Calculated properties

At the HSE06 + spin-orbit coupling level, hole carriers in monoclinic Na2 Se3 Zr1 in #12 shows a thermopower S with 1e+18 carriers/cm³ at 600 K of 582 μV/K, a thermopower S with 1e+19 carriers/cm³ at 600 K of 386 μV/K, a thermopower S with 1e+20 carriers/cm³ at 600 K of 207 μV/K and a thermopower S with 1e+21 carriers/cm³ at 600 K of 90 μV/K.

At the r2SCAN + spin-orbit coupling level, holes in Cs2MgH4 in I4/mmm shows a thermopower S with 1e+18 carriers/cm³ at 600 K of 747 μV/K, a thermopower S with 1e+19 carriers/cm³ at 600 K of 549 μV/K, a thermopower S with 1e+20 carriers/cm³ at 600 K of 351 μV/K and a thermopower S with 1e+21 carriers/cm³ at 600 K of 158 μV/K.

At the HSE06 + spin-orbit coupling level, electrons in LaNbO3(TeO3) in P-1 (remark: The electrons are so heavy that they may hop rather than move in bands, which the calculation assumes) shows a thermopower S with 1e+18 carriers/cm³ at 600 K of -756 μV/K, a thermopower S with 1e+19 carriers/cm³ at 600 K of -558 μV/K, a thermopower S with 1e+20 carriers/cm³ at 600 K of -359 μV/K and a thermopower S with 1e+21 carriers/cm³ at 600 K of -160 μV/K.

According to HSE06 + spin-orbit coupling, hole carriers in tetragonal Ag1 Ga1 S4 Zn2 in #121 has a thermopower S with 1e+18 carriers/cm³ at 600 K of 722 μV/K, a thermopower S with 1e+19 carriers/cm³ at 600 K of 524 μV/K, a thermopower S with 1e+20 carriers/cm³ at 600 K of 329 μV/K and a thermopower S with 1e+21 carriers/cm³ at 600 K of 153 μV/K.

At the HSE06 + spin-orbit coupling level, CB electrons in monoclinic Cu2 Se3 Si1 in #9 shows a thermopower S with 1e+18 carriers/cm³ at 600 K of -367 μV/K, a thermopower S with 1e+19 carriers/cm³ at 600 K of -186 μV/K and a thermopower S with 1e+20 carriers/cm³ at 600 K of -102 μV/K.

According to HSE06 + spin-orbit coupling, hole carriers in monoclinic Br6 Pb2 Pd1 in #14 has a thermopower S with 1e+18 carriers/cm³ at 600 K of 707 μV/K, a thermopower S with 1e+19 carriers/cm³ at 600 K of 509 μV/K, a thermopower S with 1e+20 carriers/cm³ at 600 K of 311 μV/K and a thermopower S with 1e+21 carriers/cm³ at 600 K of 119 μV/K.

At the HSE06 + spin-orbit coupling level, electrons in Na3SbO4 in P2/c shows a thermopower S with 1e+18 carriers/cm³ at 600 K of -466 μV/K, a thermopower S with 1e+19 carriers/cm³ at 600 K of -272 μV/K and a thermopower S with 1e+20 carriers/cm³ at 600 K of -106 μV/K.

At the r2SCAN + spin-orbit coupling level, hole carriers in tetragonal ordered AlSb0.5As0.5 in #122 shows a thermopower S with 1e+18 carriers/cm³ at 600 K of 582 μV/K, a thermopower S with 1e+19 carriers/cm³ at 600 K of 386 μV/K, a thermopower S with 1e+20 carriers/cm³ at 600 K of 205 μV/K and a thermopower S with 1e+21 carriers/cm³ at 600 K of 82 μV/K.